First-principles data

compound & system & theory & remark & result \\
\hline
amorphous In-Ga-Zn oxide (In:Ga:Zn = 1:3:6) & Zn atom (bonded to 4 O; 3.28 Å from the defect) at interstitial H (charge -1; as H on metal; nearest metals Ga at 1.6 Å, Zn at 2.0 Å, Zn at 2.1 Å, Zn at 3.2 Å and Zn at 3.3 Å) & HSE06 on r2SCAN geometries & such values missed their lab check; a learned potential made the glass; usually not the lowest form at this charge & quadrupole coupling C_Q of ⁶⁷Zn 18.9 MHz \\
indium zinc oxide (amorphous, 1 In per 5 Zn) & Zn atom (bonded to 4 O; 2.54 Å from the defect) at interstitial H (charge +1; as a hydroxyl; nearest metals Zn at 2.3 Å, Zn at 2.4 Å, Zn at 2.4 Å, Zn at 2.5 Å and Zn at 2.9 Å) & r²SCAN & such values missed their lab check; a learned potential made the glass; includes a lasting rearrangement of the glass & quadrupole coupling C_Q of ⁶⁷Zn 18.0 MHz; field-gradient asymmetry η 0.36 \\
indium zinc oxide (amorphous, 1 In per 3 Zn) & Zn atom (bonded to 4 O; 2.34 Å from the defect) at an O vacancy holding one H (charge +1; as H on metal; the missing O was bonded to 1 In and 3 Zn; nearest metals In at 1.9 Å, Zn at 2.0 Å, Zn at 2.0 Å, Zn at 2.3 Å and Zn at 3.4 Å) & LAK on r2SCAN geometries & such values missed their lab check; a learned potential made the glass; includes a lasting rearrangement of the glass & quadrupole coupling C_Q of ⁶⁷Zn 23.9 MHz \\
InGaZnO$_{4}$ (amorphous, quench rate = 3 K/ps) & Zn atom (bonded to 5 O; to 4 O without the defect; 3.68 Å from the defect) at an O vacancy holding two H (charge +2; as one H on metal and a hydroxyl; the missing O was bonded to 2 In, 1 Ga and 1 Zn; nearest metals Ga at 1.9 Å, Zn at 2.1 Å, In at 2.3 Å, In at 2.5 Å and Zn at 3.3 Å) & r²SCAN & such values missed their lab check; a learned potential made the glass & quadrupole coupling C_Q of ⁶⁷Zn 31.8 MHz; field-gradient asymmetry η 0.33 \\
amorphous mixed oxide of indium, gallium and zinc in the atomic proportions 3:1:2 & Zn atom (bonded to 4 O at 1.88 to 2.10 Å), undefected host, quenched structure no. 6 & r2SCAN with semicore states & such values missed their lab check; a learned potential made the glass & quadrupole coupling C_Q of ⁶⁷Zn -21.3 MHz \\
amorphous mixed oxide of indium, gallium and zinc in the atomic proportions 1:2:1 & Zn atom (bonded to 4 O; 3.67 Å from the defect) at interstitial H (charge -1; as H on metal; nearest metals Zn at 1.6 Å, In at 2.2 Å, Ga at 2.2 Å, Ga at 3.3 Å and Zn at 3.6 Å) & r²SCAN & such values missed their lab check; a learned potential made the glass; usually not the lowest form at this charge; includes a lasting rearrangement of the glass & quadrupole coupling C_Q of ⁶⁷Zn 27.3 MHz; field-gradient asymmetry η 0.81 \\
amorphous In-Zn oxide (In:Zn = 1:2) & Zn atom (neighbours O at 1.95, 2.03, 2.04 and 2.49 Å; H at 1.69 Å; nearest metal In at 2.89 Å; 1.69 Å from the defect) at interstitial H (charge -1; as H on metal; nearest metals Zn at 1.7 Å, Zn at 1.8 Å, In at 2.1 Å, Zn at 3.1 Å and Zn at 3.7 Å) & r²SCAN & such values missed their lab check; a learned potential made the glass; usually not the lowest form at this charge & quadrupole coupling C_Q of ⁶⁷Zn 18.8 MHz; field-gradient asymmetry η 0.38 \\
amorphous mixed oxide of indium, gallium and zinc in the atomic proportions 2:1:2 & Zn atom (bonded to 4 O at 1.91 to 2.10 Å), undefected host, quenched structure no. 3 & LAK on r2SCAN geometries & such values missed their lab check; a learned potential made the glass & quadrupole coupling C_Q of ⁶⁷Zn 25.5 MHz \\
indium zinc oxide (amorphous, 1 In per 1 Zn) & Zn atom (bonded to 4 O; 2.49 Å from the defect) at interstitial H (charge +1; as a hydroxyl; nearest metals Zn at 2.5 Å, Zn at 2.5 Å, In at 2.8 Å, In at 2.9 Å and In at 3.1 Å) & HSE06 on r2SCAN geometries & such values missed their lab check; a learned potential made the glass & quadrupole coupling C_Q of ⁶⁷Zn 20.4 MHz \\
amorphous In-Ga-Zn oxide (In:Ga:Zn = 1:1:4) & Zn atom (bonded to 4 O at 1.90 to 2.03 Å) (the lower in coupling of 2 such), defect-free, quenched sample 3 & HSE06 on r2SCAN geometries & such values missed their lab check; a learned potential made the glass; the sign means little, as η is near 1 & quadrupole coupling C_Q of ⁶⁷Zn -20.7 MHz \\
amorphous mixed oxide of indium, gallium and zinc in the atomic proportions 5:1:6 & Zn atom (bonded to 5 O; 2.97 Å from the defect) at an O vacancy holding one H (charge +1; as H on metal; the missing O was bonded to 2 In and 2 Zn; nearest metals Zn at 2.0 Å, In at 2.3 Å, Zn at 2.4 Å, In at 2.5 Å and Zn at 2.9 Å) & LAK on r2SCAN geometries & such values missed their lab check; a learned potential made the glass & quadrupole coupling C_Q of ⁶⁷Zn -19.2 MHz \\
amorphous mixed oxide of indium, gallium and zinc in the atomic proportions 4:2:3 & Zn atom (bonded to 4 O at 1.95 to 2.04 Å), undefected host, quenched structure no. 5 & r²SCAN & such values missed their lab check; a learned potential made the glass & quadrupole coupling C_Q of ⁶⁷Zn 16.1 MHz; field-gradient asymmetry η 0.62 \\